Computed values

* A15 V3Au [Pm-3n], -2.4% biaxial strain in the (001) plane: PBEsol elastic strain energy 21.70 meV atom⁻¹, average in-plane stress (σxx + σyy)/2 (tensile > 0) -11.28 GPa
* Ta2Si3C5 [P3m1, no. 156], -2.25% strain along the [0001] axis, no transverse cell relaxation: SevenNet-l3i5 (machine-learned potential) elastic strain energy 7.062 meV atom⁻¹, uniaxial tensile stress (negative in compression) -8.639 GPa
* AlB2N3 [P3m1, no. 156], (11-20)-plane biaxial strain: +1%: LDA elastic strain energy 3.333 meV atom⁻¹, average in-plane stress (σxx + σyy)/2 (tensile > 0) 7.251 GPa
* AgTi [Pmma, no. 51], (010)-plane biaxial strain: +1.2%: PET-OMat-S (machine-learned potential) elastic strain energy 1.429 meV atom⁻¹, average in-plane stress (σxx + σyy)/2 (tensile > 0) 0.604 GPa
* AlSc2N3 [I4/mmm, no. 139], biaxially strained by +2% in the (001) plane, cell otherwise fixed: r²SCAN elastic strain energy 11.97 meV atom⁻¹, average in-plane stress (σxx + σyy)/2 (tensile > 0) 8.982 GPa
* Cs2GeCl5I [I4mm, no. 107], (110)-plane biaxial strain: +1.5%: r²SCAN elastic strain energy 0.787 meV atom⁻¹, average in-plane stress (σxx + σyy)/2 (tensile > 0) 0.242 GPa
* SnPbS2 [R-3m, no. 166], biaxially strained by +1.5% in the (0001) plane, cell otherwise fixed: r²SCAN elastic strain energy 4.369 meV atom⁻¹, average in-plane stress (σxx + σyy)/2 (tensile > 0) 1.835 GPa
* zinc-blende CdS [F-43m, no. 216], (110)-plane biaxial strain: +0.5%: r2SCAN-L elastic strain energy 0.301 meV atom⁻¹, average in-plane stress (σxx + σyy)/2 (tensile > 0) 0.419 GPa
* ZrTi2Pt3Si3 [P3m1], +2% biaxial strain in the (0001) plane, other dimensions held: r²SCAN elastic strain energy 16.98 meV atom⁻¹, average in-plane stress (σxx + σyy)/2 (tensile > 0) 7.393 GPa
* AlBN2 [P-4m2, no. 115], -4.5% strain along the [100] axis, no transverse cell relaxation: PET-OMat-S (machine-learned potential) elastic strain energy 32.79 meV atom⁻¹, uniaxial tensile stress (negative in compression) -29.92 GPa
* MgCN2 [R-3m], -1% uniaxial strain along [11-20]: MS1 elastic strain energy 0.596 meV atom⁻¹, uniaxial tensile stress (negative in compression) -1.332 GPa
* Al2GaN2P [P3m1, no. 156], -1.5% uniaxial strain parallel to [11-20]: SevenNet-l3i5 (machine-learned potential) elastic strain energy 1.052 meV atom⁻¹, uniaxial tensile stress (negative in compression) -1.660 GPa